Simulation summary

one Ta atom on free-standing monolayer 1H-MoS2 with one S vacancy in the upper face, at 2% biaxial tension | HSE06+rVV10 on r²SCAN+rVV10 geometries (remark: not checked against measurements; from below, a trap on the path costs more to leave; leaving the opening costs more) | energy barrier for penetration through the sheet from above, measured from the landing site 2.37 eV | bottom-to-top penetration barrier (E_b) from the as-landed adsorbed state 1.13 eV
oxidation of the Ge–H bond in the SiGe cluster model Ge(SiH₃)₃–H by ClO⁻ in water, oxidation in a single elementary step, 1 molar etchant, 3 more waters included explicitly | ωB97M-V/SMD//B3LYP-D4 (remark: this method missed its lab check) | electronic complexation energy (reactant complex minus separated reactants) -31.6 kJ mol⁻¹ | electronic energy of the transition state relative to the separated reactants (Ge-O forms, H-O forms, Ge-H breaks and O-Cl breaks) 69.9 kJ/mol | electronic energy ΔE of the product complex referenced to the free reactants -376.5 kJ mol⁻¹
zinc-blende GaP (F-43m), Cu on Ga's site, charge -1, spin 1/2, about C1 symmetry, nucleus: Cu with 4 P at 2.29 to 2.30 Å, part of the defect and with the most spin | r²SCAN on HSE06 geometries (remark: transition-metal guests' couplings missed their lab check; much of the isotropic part may be the PAW potential's error; the orbital term is left out, and may be large) | ⁶³Cu isotropic hyperfine constant -83.2 MHz
ordered Hf₀.₅Zr₀.₅O₂ (Pc), Hf-site Sc adjacent to an O vacancy, polar orthorhombic phase, Hf and Zr in alternate (001) planes, charge 0, spin 1/2, on the O site with 2 Hf and 1 Zr at a mean 2.11 Å, about C1 symmetry, nucleus: O with 2 Hf at 2.09 to 2.34 Å and 2 Zr at 2.18 to 2.22 Å, 2.22 Å from the atom with the most spin | PBEsol on HSE06 geometries (remark: the sign means little, as η is near 1) | ¹⁷O C_Q -0.97 MHz
interstitial O near the interface of SiO2 on Si(110), 1.2 Å into the Si from interface 2, bonded to 2 Si at charge 0, bonded to 2 Si at charge -2 | TASK (remark: one site in one model; a metastable level in HSE06; its rebonding leaves an atom further out short of a bond; a charge may be bound only by the small cell; the same calculation in HSE06 missed its lab check) | (-1/-2) charge transition level above the Si VBM 0.91 eV
rutile TiO2 (P42/mnm), Au on Ti's site, net spin 1 μB at charge 0 and 0 μB at charge -1, in a metastable form at charge 0 and -1 | HSE06 + one-dimensional multiphonon theory (remark: one charge is never the lowest (negative U); depends on the cell's size; the host also self-traps holes; a lower state was found; other routes probably dominate; depends on where the coupling is taken; such values missed their lab check badly, and real capture can be far faster) | σ_p (direct multiphonon, 300 K, q = -1) 3e-21 cm² | σ_p (direct multiphonon, 150 K, q = -1) 2.7e-21 cm² | σ_p (direct multiphonon, 450 K, q = -1) 4.1e-21 cm² | C_p (300 K, direct multiphonon capture, defect charge q = -1 before capture) 2.1e-14 cm³/s | apparent activation energy E_σ for hole capture at charge -1, from the cross-section near 300 K 0.02 eV
monoclinic HfO₂, Hf-site Nb adjacent to Hf-site Sr, most stable configuration of each charge state | DD-r²SCAN (remark: not checked against measurements) | relaxation volume at charge -1, Fermi level at the top of the valence band 9.9 Å3 | charge-state -1 relaxation volume, Fermi level pinned to the conduction band edge 8.7 Å3 | dE_f/dε_∥ ((001) biaxial strain, tension positive, charge state -1, E_F = E_VBM) -235 meV/% | rate of change of formation energy with axial tensile strain, stress applied along [100] only, charge -1, electron chemical potential at the valence band maximum -110 meV/%
cubic Mo₃Si (Pm3̄n), Si-site Re | RPBE on r²SCAN geometries (remark: not checked against measurements) | dissolution energy of Re with elemental bulk Re and Si as reference states 1.85 eV
amorphous In-Ga mixed oxide with a molar In-to-Ga ratio of 1:2, Ga atom (bonded to 4 O; 3.13 Å from the defect) at an O vacancy (charge 0; the missing O was bonded to 3 Ga; nearest metals Ga at 1.6 Å, Ga at 1.7 Å, Ga at 2.3 Å, Ga at 2.9 Å and Ga at 3.1 Å) | HSE06 on r²SCAN geometries (remark: such values missed their lab check; a learned potential made the glass) | NQCC C_Q for Ga-71 20.7 MHz
gaseous ScCl3(NCMe)⁻, doublet, rearranged, anion of: (acetonitrile)trichloroscandium | ωB97X-D3(BJ) | smallest Sc–Cl separation 2.374 angstrom | Sc–N distance 2.167 angstrom
intermediate of the gas-phase ligand exchange Cu(hfac)(vtms) + BH3 → CuH(vtms) + BH2OC(CF3)(CHC(CF3)(O)), singlet, with both the old and the new bonds; hfac: hexafluoroacetylacetonate, vtms: vinyltrimethylsilane, SiC5H12 | PBE0-D3(BJ)//ωB97X-D3(BJ) (remark: not checked against measurements) | relative enthalpy at 298 K (vs. separated reactants) -92.8 kJ mol⁻¹
reaction Ru(C6H6)(chd)* → Ru(chd)* + C6H6* on Ru(10-15) precovered with 5.9 O per nm², 1.69 nm² cell, chd: 1,3-cyclohexadiene | optB88-vdW//rev-vdW-DF2 (remark: the same calculation in rev-vdW-DF2 missed its lab check on clean surfaces' barriers; the layer rearranges into a higher form than its reference, and a lower one may exist; the search may have missed a lower arrangement of the layer) | TS energy vs. gas-phase reactant -2.96 eV
α-quartz SiO₂(0001) surface with a coverage of 9.7 F per nm², etch step (*O)2SiF2 + Cl(g) → (*O)SiClF2 + *O• (Cl• breaking the Si-O back bond, from the Si side), cell area 1.44 nm² | transition-state theory on RPBE//r²SCAN+rVV10 (remark: r2SCAN+rVV10 missed its lab check on barriers; semilocal DFT tends to lower or remove radicals' barriers; without the halogen atom's spin-orbit coupling) | log10 of the rate of passing over the activation barrier in s⁻¹ per available site, gas reactant at 1 Torr, 25 °C -18.3 | log10 of the rate of passing over the activation barrier in s⁻¹ per available site, gas reactant at 1 Torr, 250 °C -8.5 | log10 of the rate of passing over the activation barrier in s⁻¹ per available site, gas reactant at 1 Torr, 600 °C -3.2
amorphous Ga-Zn mixed oxide with a molar Ga-to-Zn ratio of 1:1, O atom (bonded to 2 Ga and 1 Zn at 1.86 to 2.04 Å), defect-free, melt-quenched sample 6 | r²SCAN (remark: such values missed their lab check; a learned potential made the glass) | C_Q(¹⁷O) 4.54 MHz | electric-field-gradient (EFG) asymmetry η 0.43
m-ZrO₂, Zr-site Sn, overall spin moment 0 μB when the defect charge is 0, 1 μB when it is -1 | r²SCAN (remark: one charge is never the lowest (negative U); the host also self-traps holes; such barriers missed their lab check, and real ones can be far lower) | classical barrier to hole trapping by the defect in charge state -1, from configuration-coordinate curves 1.81 eV
(0001)-oriented β-Si₃N₄ with 6.0 NH₂ and 6.0 NH surface species per nm², band of the Si-N stretch of NH2 bonded to Si (2 modes per cell) at the reacting site after the step N-H* + Si(nPr)(OMe)3 → N-Si(nPr)(OMe)2* + MeOH, simulation cell of 1.5 nm² | r²SCAN+rVV10 (remark: the product may have lower forms) | average length of the stretching bonds 1.725 angstrom | axial component of the bond's Cartesian interatomic force constant 20.3 eV/Å²
[WO₂(C₂H₃O₂)(OH)(H₂O)₂](aq) + C₂H₄O₂(aq) = [WO₂(C₂H₄O₂)₂(OH)₂](aq) + H₂O, ligand, in any protonation state: acetate | ωB97M-V/SMD//B3LYP-D4 with 12 explicit outer waters plus a DLPNO-CCSD(T) correction found without them (remark: not checked against measurements, and ωB97M-V/SMD's mean absolute error on binding constants is 2.5 log units) | log K at 25 °C -4.0
hafnon (HfSiO₄), Si-site Al adjacent to O-site F, defect charge 0, Cs point symmetry | r²SCAN | average Al–O bond length over 3 bonds to the defect Al 1.700 angstrom | F–Al bond length at the defect 1.760 angstrom | net integrated spin magnetization 0 μ_B
bare Pnma-NiSi(010) (shortest cell edge along b), F atom (in C4F5; bonded to C; F-C 1.40 Å) of reacted hexafluorobutadiene (split into C4F5 (on Ni and Si) and F (on Si)), surface coverage 0.89 nm⁻² | PBEsol ΔSCF on r²SCAN+rVV10 geometries (remark: not checked against measurements; the thin slab distorts; the surface is metastable, as it has a lower form; other products may be lower) | E_B(F 1s) plus adsorbate-free surface work function, minus E_B of F bonded to C in gaseous C₄F₆ (F–C 1.35 Å) -3.90 eV
2D GeSe (monolayer, SnS prototype), at +1% biaxial strain, in a form that is relaxed from a start with the two planes slid opposite ways, and the metals close together between the chalcogens, on the polar form's lattice | r²SCAN+rVV10 (remark: not checked against measurements) | energy referenced to the polar state -60.21 meV per 4-atom cell
heavily cadmium-doped GaP (F-43m, 1.5×10²¹ dopant atoms/cm³ on 6.25% of the gallium sites), periodically repeated neutral dopants, lattice constants fixed at the undoped r2SCAN values, no SOC | HSE06 on r²SCAN geometries (remark: not checked against measurements) | p/N_A 1 | calculated band gap E_g of the undoped host 2.263 eV
AlN, Al-site Ir, overall spin moment 1 μB when the defect charge is +1, 2 μB when it is 0 | HISS (remark: such barriers missed their lab check, and real ones can be far lower) | non-radiative hole-capture barrier by Marcus theory, starting from charge state 0 1.07 eV
H_Ru in RuAl(110) (Al/Ru-terminated, site depth 2.1 Å), H at the side of the vacancy, vacancy formation included | BEEF-vdW on rescaled rev-vdW-DF2 geometries (remark: the same calculation in rev-vdW-DF2 missed its lab check on pure metals) | substitution energy E_sub, H on Ru site, μ_H = ½ μ(H₂, gas), μ_Ru = μ(bulk Ru) 1.42 eV | ΔE_seg (this site minus the equivalent site at 4.2 Å depth) -0.46 eV
amorphous Ga-Zn mixed oxide with a molar Ga-to-Zn ratio of 1:2, O atom (bonded to 2 Ga and 1 Zn; 2.97 Å from the defect) at interstitial H (charge -1; as a hydroxyl; nearest metals Zn at 2.5 Å, Ga at 2.5 Å, Zn at 2.6 Å, Ga at 2.7 Å and Zn at 2.8 Å) | LAK on r²SCAN geometries (remark: such values missed their lab check; a learned potential made the glass; it may ionize in a larger cell; metals trap two of the electrons, and in HSE06 such forms are almost never as stable as charge +1) | C_Q(¹⁷O) 5.44 MHz